First-principles data

When Gd-doped wurtzite GaN with Gd on 8.33% of cation sites (zero external stress, single Ga44Gd4N48 SQS cell, concerted ferroelectric switching via layered hexagonal geometry) is calculated with r2SCAN meta-GGA, the Ps along c (ΔP/2) is 126.6 μC/cm2. When the gas-phase dissociative ionization e⁻ + SiH2=NH → SiHNH + H⁺ + 2 e⁻ (parent molecule: silanimine) is calculated with PBE0-D3(BJ)//ωB97X-D3(BJ) (remark: not checked against measurements), the minimum energy thermochemically required for the reaction at 0 K is 16.87 eV. When the C–vacancy complex in nickel [Fm-3m] (FM) is calculated with r2SCAN on rescaled RPBE geometries (remark: not checked against measurements; this functional tends to overestimate metals' moments), the log₁₀ cv for 50% C trapping at 100 °C (cv in vacancies per host atom) is -3.3, the log₁₀ cv for 50% C trapping at 400 °C (cv in vacancies per host atom) is -2.2 and the log₁₀ cv for 50% C trapping at 800 °C (cv in vacancies per host atom) is -1.7. We ran r2SCAN meta-GGA on Lu3Cu4Ge4 [Immm] (r2SCAN-optimized geometry with lattice parameters a < b < c) and found that its Sharvin conductance per unit area through the (111) plane is 0.290 ×10¹⁵ S/m². When the reaction F* + MoOCl4 → Cl* + MoOFCl3 on amorphous Al2O3 with 7.2 F per nm² (1.11 nm² cell) is calculated with HSE06-D3(BJ)//r2SCAN+rVV10 (remark: r2SCAN+rVV10 missed its lab check on barriers; a lower path may exist; one patch of a glass that a learned potential made; the slab has a lower form), the TS energy relative to separated reactants is -0.36 eV. We ran HSE06 on r2SCAN geometries on slip by 1/6[11-2] on the (111) plane in gallium(III) antimonide [F-43m] (glide set, biaxially stretched by 2% parallel to the slip plane) (remark: not checked against measurements; the cell has little or no gap) and found that its γ_usf with in-plane atomic positions held fixed and relaxation along the plane normal is 1058 mJ/m² and its γ-surface energy at the full slip vector, atoms relaxed only perpendicular to the slip plane is 55.0 mJ/m². When the reaction C6H6N* + H* → aniline at a full inhibitor layer of aniline (bound by aniline + OH* → C6H6N* + H2O; 4.3 per nm²) on amorphous InGaZnO4 with 6.9 OH/nm² (surface cell area 1.16 nm²) is calculated with transition-state theory on rev-vdW-DF2//r2SCAN+rVV10 (remark: r2SCAN+rVV10 missed its lab check on layers' densities and losses; one patch of a glass that a learned potential made; the slab has a lower form), the Arrhenius Ea of the forward reaction at 250 °C is 1.36 eV, the common logarithm of the forward-reaction rate coefficient in s⁻¹ at 250 °C is 0.4, the log10 of the back-reaction rate constant in s⁻¹ at 250 °C is 5.8, the Arrhenius-form activation energy for release of the gaseous product from the surface at 250 °C is 0.71 eV and the lg(k_des/s⁻¹) for gaseous product desorption, T = 250 °C is 11.2. When one Li atom on free-standing monolayer 1H-TaS2 with two S vacancies, one in each face and as close as they can be is calculated with rev-vdW-DF2 (remark: the same calculation in r2SCAN+rVV10 missed its lab check; a lower state that displaces an atom of the sheet isn't counted; a site away from the opening is lower), the binding strength at the deepest site, measured from the isolated atom (positive if bound) is 3.04 eV, the adsorption energy at the most stable site relative to bulk Li, negative if more stable than the bulk is -1.48 eV and the ΔE at the most stable site, relative to an adatom on the defect-free sheet is 0.54 eV.